ZnAl3, (110) film, about 8 Å thick ({100} on the underlying cubic axes), with In for the outermost Al / r2SCAN / workfunction 3.89 eV
D022 WNi3, (100) surface plane, 8.9 Å film / mBEEF / workfunction 4.94 eV
RuIr2NiAl4 (space group P4mm, no. 99), (110) surface plane, 6.3 Å film / r2SCAN+rVV10 / workfunction 5.03 eV
Ti5Co4Cu (space group P4/mmm, no. 123), (101) surface plane, 11.5 Å film / r2SCAN+rVV10 (remark: doubtful) / workfunction 4.01 eV
Pt2Te (space group P63/mmc), (0001) surface, 13.0 Å film / r2SCAN+SOC / workfunction 4.90 eV
ScMoB2 (space group Amm2), (010) surface, 9.7 Å film / PBEsol / workfunction 3.65 eV
Ti6Ga2As (space group P-62m), (10-10) surface, 18.1 Å film / r2SCAN / workfunction 4.10 eV
ZrTi2WN2 (space group Amm2), (010) surface, 3.5 Å film / r2SCAN / workfunction 3.60 eV
MgRuO4 (space group P2/c), (001) surface, 12.6 Å film / r2SCAN / workfunction 5.89 eV
YbFe4Ge2 (space group P42/mnm), (100) surface, 10.6 Å film / rMS-RPBEl / workfunction 4.21 eV
W4B3 (space group C2/m), (110) surface, 11.8 Å film / WC / workfunction 3.77 eV
NbCrP (space group P-62m, no. 189), (10-10) surface plane, 5.5 Å film / PBEsol / workfunction 4.15 eV